Simulation summary

| Formula | Space group | Theory | Result |
|---|---|---|---|
| Rb2ThS4H2 | C2/m, no. 12 | r²SCAN+rVV10 shifted to the HSE06 gap | refractive index at 589 nm nearly normal to the bc plane 2.00; RI at 589 nm (7° from the c axis) 2.05; refractive index at 589 nm for light polarized along b 2.17 |
| C8H5BF3IO4 | P-1, no. 2 | r²SCAN+rVV10 shifted to the HSE06 gap | refractive index at 589 nm for light polarized at 24° to b 1.51; RI at 589 nm (49° from the c axis) 1.95; RI at 589 nm (42° from the c axis) 1.98 |
| C3H6LiO7P | P-1, no. 2 | r²SCAN+rVV10 shifted to the HSE06 gap | RI at 589 nm (40° from the c axis) 1.51; n(589 nm) at 40° from the a axis 1.60; refractive index at 589 nm for light polarized at 18° to b 1.78 |
| barium calcium tungsten nitride (BaCa2WN4) | Pmn21, no. 31 | r²SCAN shifted to the HSE06 gap | refractive index along the a axis at 589 nm 2.35; refractive index at 589 nm for light polarized along b 2.36; refractive index along the c axis at 589 nm 2.33 |
| C15H13ClN4O2 | P-1, no. 2 | r²SCAN+rVV10 shifted to the HSE06 gap | RI at 589 nm (46° from the c axis) 1.57; refractive index n for 589 nm light polarised in a different direction, also at 46° to [001] 2.01; n(589 nm) at 30° from the a axis 2.07 |
| lithium uranium oxide (Li5UO5) | C2/m, no. 12 | r²SCAN+U shifted to the HSE06 gap | RI at 589 nm (25° from the c axis) 1.84; refractive index at 589 nm for light polarized at 3° to b 1.84; n(589 nm) at 46° from the a axis 1.87 |
| SrPuCl6 | R-3 | r²SCAN+rVV10 shifted to the HSE06 gap | refractive index perpendicular to the c axis at 589 nm 1.81; refractive index along the c axis at 589 nm 1.86 |
| C15H16ClN3O4 | P-1, no. 2 | r²SCAN+rVV10 shifted to the HSE06 gap | RI at 589 nm (51° from the c axis) 1.68; refractive index at 589 nm for light polarized at 11° to b 1.75; n(589 nm) at 37° from the a axis 1.97 |
| parakeldyshite (Na2ZrSi2O7) | P-1 | r²SCAN shifted to the HSE06 gap | refractive index at 589 nm for light polarized at 23° to b 1.67; RI at 589 nm (21° from the c axis) 1.69; n(589 nm) at 32° from the a axis 1.72 |
| Cd2GeSiP4 | I-4 | r²SCAN shifted to the HSE06 gap | refractive index perpendicular to the c axis at 589 nm 3.56; refractive index along the c axis at 589 nm 3.62 |
| Rb6AuBr2Cl3 | C2/m | r²SCAN+rVV10 shifted to the HSE06 gap | refractive index at 589 nm nearly normal to the bc plane 1.72; RI at 589 nm (5° from the c axis) 1.72; refractive index at 589 nm for light polarized along b 1.74 |
| silver cobalt palladium oxide (AgCoPdO4) | Imma, no. 74 | r²SCAN+U shifted to the HSE06 gap | refractive index along the a axis at 589 nm 4.03; refractive index at 589 nm for light polarized along b 3.95; refractive index along the c axis at 589 nm 4.57 |